When the reaction Ti-O + H2O → Ti-OH + H-O of one molecule with one Ti-O bond in amorphous-phase TiO2 (at one 1.77 Å bond picked as typical, with the attacked Ti bonded to 6 O, and the leaving O to 2 Ti at an angle of 155° to the bond, in the product) is calculated with r2SCAN+rVV10 (remark: a learned potential made the glass; other bonds change too; the attacked bond doesn't fully break), the partial charge of the attacked titanium from Bader analysis is 2.32 e, the net Bader charge on the departing O is -1.27 e, the net Bader charge on the reacting molecule's O is -1.19 e and the net Bader charge on the transferring H is 0.64 e.

When the reaction Ti-O + H2O → Ti-OH + H-O of one molecule with one Ti-O bond in amorphous-phase TiSi2O6 (at one 1.8 Å bond picked as typical, with the attacked Ti bonded to 5 O, and the leaving O to 1 Si and 1 Ti at an angle of 123° to the bond, with the molecule beside it, before it reacts) is calculated with r2SCAN+rVV10 (remark: a learned potential made the glass; other bonds change too), the partial charge of the attacked titanium from Bader analysis is 2.31 e, the net Bader charge on the departing O is -1.36 e, the net Bader charge on the reacting molecule's O is -1.30 e and the net Bader charge on the transferring H is 0.67 e.